[DFT-PBEsol] As3SbSe3Te3 (No. 8): density = 6.213 g/cm³, mean distance to the nearest neighbour = 2.708 Å, lattice constant a = 19.23 Å, lattice constant b = 3.966 Å, lattice constant c = 6.841 Å, β of the conventional cell = 98.22 °
[DFT-PBEsol] ZrCr2N3 (No. 139) (remark: not the ground state): density = 6.635 g/cm³, mean distance to the nearest neighbour = 2.026 Å, lattice constant a = 3.063 Å, lattice constant c = 12.65 Å, mean distance from the Cr site to its 6 nearest neighbours = 2.130 Å
[DFT-PBE] MgMnSe2 (No. 115): volume = 25.8 Å³ per atom
[PET-OMat-S (machine-learned potential)] Zn2NBr, two-dimensional structure, -1% biaxial strain in its plane: lowest optical phonon at the zone centre (negative if imaginary) = 68.95 cm⁻¹
[DFT-PBE] InAl3O6 (R3) (remark: doubtful: it includes the strain energy of another functional's geometry): formation energy = -2.55 eV per atom
[optB88-vdW] CaB2SnO6 (R-3): mean electron effective mass = 0.73 electron masses
[DFT-PBEsol] SnPbZrRuO6 (Imm2): net magnetic moment = 0.20 μB per atom
[SevenNet-0 (machine-learned potential)] rock salt strontium telluride (No. 225), +2.4% uniaxial strain along [001], other dimensions held: energy relative to the unstrained cell = 3.582 meV/atom, uniaxial stress, positive in tension = 1.195 GPa